Co₃MgSc₄ [P4/mmm] was studied in r²SCAN, where its wavelength (dip in reflectance) equals 580 nm and its reflectance (dip in reflectance) equals 45 %.
Within r²SCAN, Ca3HfZr2As6 [C2/m] is found to have an energy of formation of -1.39 eV/atom.
PdLi₂NaCl₆ [P1] was studied in r²SCAN, where its energy above hull equals 48 meV/atom, its cohesive energy equals 3.06 eV/atom and its density equals 2.80 g/cm³.
In₂Ag₂GeSe₆ [Cc] was studied in r²SCAN+rVV10, where its electrons per atom (filled shells, Ag 4d) equals 9.9, its band centre from the valence band top (filled shells, Ag 4d) equals -3.02 eV, its electrons per atom (filled shells, In 5s) equals 1.0, its band centre from the valence band top (filled shells, In 5s) equals -6.00 eV, its electrons per atom (filled shells, In 5p) equals 1.6 and its electrons per atom (filled shells, Ge 4s) equals 1.3.
Ac3O4Br [Cmcm] was studied in r²SCAN shifted to the HSE06 gap, where its onset of direct absorption at 1 per μm equals 5.05 eV, its calculated onset above band gap equals 0.77 eV, its onset of direct absorption at 10 per μm equals 6.14 eV, its direct absorption at 589 nm equals 0.00 per μm and its efficiency of an ideal solar cell 0.5 μm thick by direct absorption equals 0.0 %.
IrLaO₄ [P2₁/c] was studied in r²SCAN, where its calculated band gap equals 0.00 eV.
NbZrO₄ [P2₁/c] was studied in r²SCAN, where its plasma frequency equals 0.73 eV, its rms Fermi velocity equals 1.12 ×10⁵ m/s, its resistivity times mean free path equals 128 ×10⁻¹⁶ Ω m², its lowest plasma frequency equals 0.12 eV, its highest plasma frequency equals 1.03 eV and its resistivity times mean free path along best axis equals 72.0 ×10⁻¹⁶ Ω m².
Al₂IrNiFe₂Mn₂ [P-4m2] was studied in r²SCAN, where its states at Fermi level with spin-orbit coupling equals 0.61 per eV per atom and its cohesive energy with spin-orbit coupling equals 4.58 eV/atom.